Simulation summary

OH-terminated α-cristobalite SiO2(101) with 4.9 single Si-OH groups per nm², band of the O-H stretch of hydrogen-bonded OH bonded to Si (one mode per cell) at the reacting site after the step O-H* + MoCl5 → O-MoCl4* + HCl, 1.6 nm² cell | DFT (PBEsol) (remark: the product may have lower forms) | mean bond length ⟨r⟩ of the stretching bonds: 0.985 angstrom